AgHg₇In₃₂Se₂₄ [P1, #1]
functional: r²SCAN+rVV10
magnetic moment: 0.00 Bohr magnetons per atom

ScNbB₃ [Cmcm, #63]
functional: r²SCAN
magnetic moment: 0.00 Bohr magnetons per atom

Sc₁₅CoGe₃₂ [Cm, #8]
functional: r²SCAN
magnetic moment: 0.00 Bohr magnetons per atom

ZrNb₃C₄ [Pm-3m, #221]
functional: r²SCAN
magnetic moment: 0.00 Bohr magnetons per atom

MnGeI₄ [C2/m, #12]
functional: r²SCAN+rVV10
magnetic moment: 0.00 Bohr magnetons per atom

YTe3 [Cmcm]
functional: r²SCAN+D4
magnetic moment: 0.00 Bohr magnetons per atom

thallium pentaphosphide (TlP₅) [Pmc2₁, #26]
functional: r²SCAN
magnetic moment: 0.00 Bohr magnetons per atom

Bi₃Ir₃O₁₁ [Pn-3, #201]
functional: r²SCAN
remark: the magnetic order is undecided
magnetic moment: 0.00 Bohr magnetons per atom

GdSbO₄ [C2/c, #15]
functional: r²SCAN
magnetic moment: 0.00 Bohr magnetons per atom

PdBe₃ [I4/mmm, #139]
functional: r²SCAN
magnetic moment: 0.00 Bohr magnetons per atom

Mn(NO3)2 [Pa-3]
functional: r²SCAN+rVV10
magnetic moment: 0.00 Bohr magnetons per atom

ordered Ag₂Mg₀.₈₇₅Cd₀.₁₂₅O₄ [I-4, #82]
functional: HSE06
magnetic moment: 0.00 Bohr magnetons per atom